DFT results

InGaZnO4 in a low-density amorphous state at 5.53 g/cm³, In atom (bonded to 5 O at 2.06 to 2.18 Å), quenched structure 8, no defects; DFT (r2SCAN) (remark: such values missed their lab check, which had only other elements; a learned potential made the glass); ¹¹⁵In nuclear quadrupole coupling constant (C_Q): -193 MHz; EFG asymmetry parameter η: 0.48